DFT results

We ran GGA-PBEsol on a sheet of PtSe₂ (uniaxially strained in-plane by -1.2%, normal to a shortest lattice vector) (remark: doubtful: the k-points may have missed a band edge, or a crossing of bands) and found that its electron band mass is 0.27 m₀.

When KLiPdBr₄ [Pmmm] is calculated with PBE0@PBE, the theoretical VBM–CBM gap is 2.98 eV.

We ran GFN1-xTB (tight binding) on Nb₂WMoS₈ [P6̄m2] (under uniaxial strain of -0.5% in the [112̄0] direction) (remark: doubtful: it relaxed to a cell whose proportions differ from the given one's by over 8%) and found that its N(E) within ~0.4 eV of E_F is 0.483 states/eV per atom, its E_strained − E_unstrained is 0.128 meV per atom and its uniaxial stress (tension positive) is -0.654 GPa.

We ran PBE0@PBE on Y₂AlBN₄ [Cm] (P = 2.5 GPa) and found that its theoretical minimum direct band gap is 4.074 eV.